Calculated properties

Crystal, Case, Theory, Remark, "E_removal (easiest site found, any ligands from the surface) [eV]"
initially clean m-HfO₂(1̄11) after O → 2 Cl exchange at 1.5 O sites per nm², "removal of one surface atom as HfCl4(g), 1.31 nm² surface cell", HSE06//r²SCAN+rVV10, not checked against measurements; an upper bound, 6.81
"Br-adsorbed Mo(110) (θ = 7.2 Br/nm², initially adsorbate-free surface)", "removal of one surface atom as MoBr4(g), 0.84 nm² surface cell", r²SCAN+rVV10, not checked against measurements; an upper bound, 9.39
"H-adsorbed Ir(100) (θ = 0.9 H/nm², initially adsorbate-free surface)", "removal of one surface atom as Ir(g), 1.18 nm² surface cell", r²SCAN+rVV10, not checked against measurements; an upper bound, 8.42
"initially bare AlN(10-10), after adsorbing 19.4 H per nm²", "removal of one surface atom as NH3(g), 0.93 nm² cell", HSE06//r²SCAN+rVV10, "not checked against measurements; a rebuilt layer, which a real surface needn't reach; an upper bound", 0.69
"initially bare TiN(100), after replacing 11.2 N per nm² by O", "removal of one surface atom as Ti(g), 0.71 nm² cell", RPBE//r²SCAN+rVV10, not checked against measurements; an upper bound; r2SCAN+rVV10's magnetism here may be an artefact; the slab may be too thin, 4.48
"initially bare anatase TiO2(101), after adsorbing 3.4 HF per nm²", "removal of one surface atom as TiF4(g), 1.16 nm² cell", r²SCAN+rVV10, "not checked against measurements; a rebuilt layer, which a real surface needn't reach; an upper bound", 5.29
initially clean NiAl(110) after adsorption of 8.7 Br atoms per nm², "removal of one surface atom as Ni(g), 0.92 nm² surface cell", r²SCAN+rVV10, not checked against measurements; an upper bound, 5.36
"Cl-adsorbed Pt(111) (θ = 15.0 Cl/nm², initially adsorbate-free surface)", "removal of one surface atom as PtCl4(g), 0.80 nm² surface cell", rev-vdW-DF2//r²SCAN+rVV10, "not checked against measurements; a rebuilt layer, which a real surface needn't reach; an upper bound", 1.82
clean Cu(111) slab, "removal of one surface atom as Cu(g), 0.66 nm² surface cell", r²SCAN+rVV10, not checked against measurements; an upper bound, 5.08
H-passivated Si(110) (one H per top Si atom) in which 4.8 H/nm² have been swapped for Br, "removal of one surface atom as SiBr4(g), 1.25 nm² surface cell", rev-vdW-DF2//r²SCAN+rVV10, not checked against measurements; an upper bound, 5.82
"GaN(0001) with 75% of the surface Ga atoms terminated by OH and 25% by H₂O, after adsorption of 7.6 HCl/nm²", "removal of one surface atom as GaCl3(g), 1.05 nm² surface cell", rev-vdW-DF2//r²SCAN+rVV10, "not checked against measurements; a rebuilt layer, which a real surface needn't reach; an upper bound; the polar slab has an unscreened field; the starting surface has a lower form", 1.41
rearranged OH-bearing amorphous Ta₂O₅ surface at an adsorbed HF coverage of 0.8 nm⁻², "removal of one surface atom as H2O(g), 1.27 nm² surface cell", RPBE//r²SCAN+rVV10, not checked against measurements; an upper bound; one patch of a glass that a learned potential made, 0.67